Within r2SCAN, Mg3Cu2Sn [P4/mmm] is found to have a density of 4.910 g/cm³, a mean distance to the nearest neighbour of 2.779 Å, a lattice constant a of 3.148 Å, a lattice constant c of 10.88 Å and a mean distance from the Sn site to its 12 nearest neighbours of 3.205 Å.

YZrSnC [P-3m1] was studied in PET-OMat-S (machine-learned potential), where its volume equals 20 Å³/atom.

Cd3HgSn4S4 [Cm] was studied in PBEsol, where its bulk modulus equals 39 GPa.

Within r2SCAN, Cs2KRbSeS [I2_12_12_1] is found to have a volume of 44 Å³/atom.

Within GLLB-SC, InGa3AlAs2Sb3 [Cm] (at 1.5 GPa) is found to have a computed band gap of 0.6 eV.

Within optB88-vdW, Zn2GeSiSb3As [P1] (remark: doubtful: it includes the strain energy of another functional's geometry) is found to have an energy of formation of 0.0 eV/atom.

Within RS-DDH, Ba4Si2SeS7 [P1] is found to have a computed smallest direct gap of 4.411 eV.

Within BLYP, Ru7Ir [Fmm2] is found to have a density of states within about 0.2 eV of the Fermi level of 0.800 states/eV per atom.

Within HSE06, Pb3ZnS2Se2 [R3m] is found to have a volume of 26 Å³/atom.

Within HSE06, Sr2CdPbTe4 [P2/m] is found to have a computed smallest direct gap of 1.846 eV.

MgPt6Sn [P4/mmm] was studied in HSE06, where its density of states within about 0.2 eV of the Fermi level equals 0.512 states/eV per atom.

CsK2TlF4 [Cm] was studied in PBEsol, where its energy of formation equals -2.4 eV/atom.

WVN [P3m1] was studied in PBEsol, where its density of states within about 0.2 eV of the Fermi level equals 0.722 states/eV per atom, its mean Fermi velocity equals 4.963 10⁵ m/s, its shear modulus (Hill average) equals 122.0 GPa, its Young's modulus (Hill average) equals 322.4 GPa, its elastic constant C11 equals 466.1 GPa and its elastic constant C12 equals 154.2 GPa.

Sc2Ti2O7 [C2/m] was studied in evGW0@PBEsol, where its computed smallest direct gap equals 6.598 eV.

Within r2SCAN, AsGa3N4 [R3m] (on the lattice of InGa3N4) (remark: without LO-TO splitting) is found to have a top optical phonon of 660 cm-1.

Within LDA, Ti4MoCu3 [P4mm] is found to have a density of states within about 0.2 eV of the Fermi level of 0.889 states/eV per atom.

LiHgBr3 [C2/m] (+1% biaxial strain in the (001) plane, other dimensions held) was studied in HSE06+D3(BJ), where its computed band gap equals 3.0 eV.

Within PBEsol, Al4P2AsSb [I-42m] is found to have a volume of 23 Å³/atom.

MgHg2Te3 [Cmc2_1] was studied in MACE-MPA-0 (machine-learned potential), where its volume equals 36 Å³/atom.

K2GeF2Cl4 [I4/mmm] was studied in PBEsol, where its volume equals 23 Å³/atom.

Within r2SCAN, BaZnOPo [P6_3mc] (remark: doubtful: two programs disagree under PBEsol) is found to have a mean electronic relative permittivity of 6.536 and a long-wavelength refractive index (mean over directions) of 2.557.

Within PBEsol+DMFT, Pd2P [Fm-3m] is found to have a computed band gap of 0.0 eV.

YNi2Si2 [I4/mmm] (+2% biaxial strain in the (110) plane) was studied in r2SCAN (remark: without LO-TO splitting), where its top optical phonon equals 357 cm-1.

Within r2SCAN, Y2ScInN4 [Cmmm] (+2.4% biaxial strain in the (001) plane) is found to have a lattice constant a of 6.855 Å, a lattice constant b of 9.750 Å, a lattice constant c of 3.333 Å, a density of 5.869 g/cm³, a mean distance to the nearest neighbour of 2.356 Å and a shortest distance from N to its first shell of neighbours of 2.304 Å.